Task: estimate the DFT-r2SCAN result for Ge_Pb in PbY3C (Pm-3m) (1 of 8 replaced).
Answer: density of states within about 0.4 eV of the Fermi energy 0.421 states/eV per atom

Task: estimate the DFT (LDA) result for PbSiGe2 (Amm2).
Answer: density of states within about 0.4 eV of the Fermi energy 0.124 states/eV per atom

Q: What does DFT-r2SCAN give for neutral v_Hf in Fe4ZrHf (F-43m) (24 atoms/cell)?
A: The density of states within about 0.4 eV of the Fermi energy is 0.633 states/eV per atom, the spin polarization near the Fermi level is -31.14 %, the total spin moment ms of the cell is 27.81 μB and the maximum spin magnetic moment on a single atom is 2.464 μB.

Q: What does DFT (LDA) give for neutral Ir_i in Al5Cu3Ir2 (C2/m) (30 atoms/cell)?
A: The density of states within about 0.4 eV of the Fermi energy is 0.325 states/eV per atom.

Task: estimate the HSEsol result for HgAl5Nb6Hf3 (Pmc2_1) (large pair separation).
Answer: density of states within about 0.4 eV of the Fermi energy 0.566 states/eV per atom

Q: What does DFT-HSE06 give for a neutral Zn vacancy (site 4 of 7) in CaPdZn11 (P-1) (26-atom cell)?
A: The density of states within about 0.4 eV of the Fermi energy is 0.286 states/eV per atom.

Q: What does DFT-PBEsol give for Ti_Mn (site 1 of 2) in Co4Mn3Si (I4/mmm) (1 of 12 replaced)?
A: The density of states within about 0.4 eV of the Fermi energy is 0.580 states/eV per atom, the spin polarization near the Fermi level is 78.92 %, the total spin moment ms of the cell is 48.97 μB and the maximum spin magnetic moment on a single atom is 2.945 μB.

Q: What does r2SCAN+D3(BJ) give for neutral v_Os in OsTiSr2O6 (Fm-3m) (40 atoms/cell)?
A: The density of states within about 0.4 eV of the Fermi energy is 0.456 states/eV per atom.

Q: What does DFT-PBEsol give for Ru3HfSc2 (P4/mmm)?
A: The density of states within about 0.4 eV of the Fermi energy is 0.711 states/eV per atom.

Task: estimate the DFT-r2SCAN result for Nb_W in VWO4 (P-42_1m) (doped with 12.5% niobium).
Answer: density of states within about 0.4 eV of the Fermi energy 0.306 states/eV per atom, spin polarization near the Fermi level 64.64 % and maximum spin magnetic moment on a single atom 1.872 μB

Task: estimate the r2SCAN+D3(BJ) result for neutral Ti_Sc (site 3 of 3) in Ti3Sc5N8 (R-3m) (32 atoms/cell).
Answer: density of states within about 0.4 eV of the Fermi energy 0.274 states/eV per atom

Q: What does v2-sregTM give for In_Ag in Cu4AgDy (F-43m) (1 of 4 replaced) (remark: doubtful: the cells may be in different spin or electronic states, so their differences needn't come from the stated change)?
A: The density of states within about 0.4 eV of the Fermi energy is 0.818 states/eV per atom, the spin polarization near the Fermi level is -45.56 %, the total spin moment ms of the cell is 19.78 μB and the maximum spin magnetic moment on a single atom is 4.768 μB.

Task: estimate the r2SCAN+SOC result for Sr substituting for Nb in beta-Nb2C (P-31m) (1 in 18).
Answer: density of states within about 0.4 eV of the Fermi energy 0.542 states/eV per atom

Task: estimate the HISS result for Sr2Rh4BiSb3 (C222) (remark: doubtful: it relaxed to a cell whose proportions differ from the given one's by over 8%).
Answer: density of states within about 0.4 eV of the Fermi energy 0.413 states/eV per atom

Task: estimate the r2SCAN+SOC result for SnTiHf (P-62m).
Answer: density of states within about 0.4 eV of the Fermi energy 0.630 states/eV per atom

Task: estimate the mBEEF result for Ga2ZnMn (P4/mmm).
Answer: density of states within about 0.4 eV of the Fermi energy 0.265 states/eV per atom and maximum spin magnetic moment on a single atom 3.619 μB